{"compound": "defect complex of Al_In and F near the interface of amorphous HfO2 on amorphous In2O3", "system": "a-In2O3 side of interface 1, d = 6.7 Å", "method": "TASK", "remark": "one site in one model; shallow levels aren't counted; includes a wider rearrangement of the stack; a charge that is stable in HSE06 wasn't tried in r2SCAN", "equilibrium charge state for EF = E_VBM of a-In2O3 [e]": 2, "charge state of lowest formation energy at the conduction band minimum of amorphous In2O3 [e]": -1}